DFT results

With PBEsol, we obtain for cadmium sulphide (CdS) (space group P6$_3$mc) (+1.5% biaxial strain in the (10-10) plane, other dimensions held) an effective mass of electrons of 0.11 mₑ. In experiments on unstrained CdS (hexagonal, P63mc), the electron mass is 0.21 m_e. With PBE, we obtain for CdI2-type hafnium disulfide a calculated min. direct gap of 1.780 eV.